{"compound": "Mn2Sr2OTe2F2", "space_group": "No. 139", "method": "DFT (PBEsol)", "compression modulus [GPa]": 59}
{"compound": "Sr2Ca2Ru4SiGe3", "space_group": "I4mm", "system": "+1.6% biaxial strain in the (001) plane", "method": "HSE06 hybrid DFT", "V/N [A^3/atom]": 22.2}
{"compound": "Ge2Si2C", "space_group": "No. 160", "system": "-1.2% biaxial strain in the (0001) plane", "method": "r2SCAN meta-GGA", "length of lattice vector a [Å]": 3.562, "lattice constant c [Å]": 45.32, "density ρ [g/cm³]": 4.269, "mean distance to the closest neighbouring atom [Å]": 2.133, "shortest center-to-vertex distance in the Si coordination polyhedron [Å]": 1.881, "longest Si bond length in the first coordination shell [Å]": 2.369}
{"compound": "TiSiO4", "space_group": "No. 119", "method": "DFT (PBEsol)", "Hill-averaged shear modulus GH [GPa]": 25.70, "aggregate Young's modulus Y (VRH) [GPa]": 71.81, "highest Γ-point phonon frequency of the simulation cell [cm^-1]": 1140, "isotropic Poisson ratio (VRH)": 0.397, "longitudinal wave velocity of the polycrystalline aggregate [km/s]": 8.944, "vt (polycrystal) [km/s]": 3.698}